Computed values

* the reaction Al(N(CH3)2)2* + ScI3* → Al(N(CH3)2)2I* + ScI2* on Al/Sc-terminated Al3Sc(111): harmonic transition-state theory on RPBE//rev-vdW-DF2 log10 of the forward rate constant in s⁻¹ (200 °C, per site at unit coverages) -1.5, log10 of the forward rate constant in s⁻¹ (300 °C, per site at unit coverages) 0.7, log10 of the forward rate constant in s⁻¹ (400 °C, per site at unit coverages) 2.3, log10 of the backward rate constant in s⁻¹ (300 °C, per site at unit coverages) 11.9
* surface reaction CH3CCH(ads) + O(ads) → CH3CC(ads) + OH(ads) on Mo(321): rev-vdW-DF2 C-H distance in the transition state (breaking bond) 1.49 Å, H-O distance in the transition state (forming bond) 1.28 Å, magnitude of the transition state's imaginary frequency (rigid slab) 1680 cm-1, net Bader charge on the adsorbate in the transition state -2.09 e, zero-point correction to the forward barrier -0.14 eV
* bare Ru(0001), reaction Ru(chd)(CO)3 → C9H7O3Ru* + H* (by C-H scission; Ru(chd)(CO)3 = tricarbonyl(1,3-cyclohexadiene)ruthenium) at a full inhibitor layer of butylphosphonic acid (bound by BuPO3H2 → PC4H10O3* + ½ H2; 5.7 per nm²), less one molecule per cell,, 1.57 nm² cell: rev-vdW-DF2//r2SCAN+rVV10 (remark: not checked against measurements; the reference layer relaxed to a lower form) reaction energy (from the separated reactants to the adsorbed products) 2.03 eV
* hydroxylated α-Al2O3(0001), with 15.3 bridging OH per nm², band of the antisymmetric Hf-Cl stretch of Cl bonded to Hf (one mode per cell) at the reacting site before the step O-H* + O-HfCl3* → (O)2HfCl2* + HCl (earlier: HfCl4 binds at O-H and loses Cl as HCl), 1.4 nm² cell: rev-vdW-DF2 (remark: not checked against measurements; less sure, as it couples to atoms that were held) infrared intensity (per cell, field normal to the surface) 6.0 km/mol